VHfO₄ in I4₁md; HSE; V/N 11 Å³ per atom
Rh₂YGeAs in I4mm; MACE-MPA-0 (machine-learned potential) (remark: without LO-TO splitting); highest-frequency Γ mode without LO–TO splitting 255 cm^-1
Ga3BAs4 in R3m; GGA-PBEsol (remark: without LO-TO splitting); highest-frequency Γ mode without LO–TO splitting 620 cm^-1
Ti6InSn in P-6m2; HSE; softest optical mode frequency at q = 0 (negative if unstable) 79.24 cm^-1
Bi₂Sc₆PS₃ in C2/m; PET-OMAD-S (machine-learned potential); shear modulus (VRH average) 46.61 GPa; Hill-averaged Young's modulus 118.3 GPa; Poisson's ratio (Hill) 0.270; longitudinal wave velocity of the polycrystalline aggregate 5.136 km/s; isotropic aggregate VS 2.885 km/s; θD^el 351.3 K
Cu₄LaCa in Imm2, lattice parameters set to CaLaAu₄ values; r²SCAN; density of states within about 0.2 eV of the Fermi energy 0.572 states/eV per atom
ordered CuIn₀.₅Al₀.₅Te₀.₅Se₁.₅ in P1; WC (remark: doubtful: the gap is so narrow that the bands may be inverted); average electron effective mass 0.04 m_0
SnLa₂BaO₆ in R3; GGA-PBEsol; shear modulus (VRH average) 34.33 GPa; Hill-averaged Young's modulus 92.49 GPa; elastic stiffness coefficient c11 190.5 GPa; elastic stiffness coefficient c12 114.2 GPa; elastic stiffness coefficient c13 70.64 GPa
NbIn₂LiO₆ in R3; GGA-PBEsol; formation energy per atom -2.1 eV per atom
Ag2CuTaTe4 in P-42m; r²SCAN; softest optical mode frequency at q = 0 (negative if unstable) 39.39 cm^-1; orientationally averaged electronic relative permittivity εr,∞ 7.013; polarization-averaged long-wavelength refractive index 2.648
SnCu₃Rh₆Si₂ in Immm; HSE; density of states within about 0.4 eV of the Fermi energy 0.278 states/eV per atom; mixing enthalpy with respect to Fm-3m Rh₂CuSi and Fm-3m Rh₂CuSn 12.17 meV atom⁻¹
RuYO₃ in Pnma, +0.8% isotropic strain within the (010) plane; MACE-MPA-0 (machine-learned potential); softest optical mode frequency at q = 0 (negative if unstable) 61.87 cm^-1
InNi₅ in Cmmm; optB88-vdW; magnetic moment per atom 0.2 μB per atom
Zn₃PtBa in I4mm; GGA-PBEsol; bulk elastic modulus 64 GPa
AgAsSe in Pnma; HSE; calculated band gap 0.0 eV
Y₆SbAs₃Se₂ in C2; PET-OMat-S (machine-learned potential); isotropic aggregate VS 2.796 km/s; θD^el 314.2 K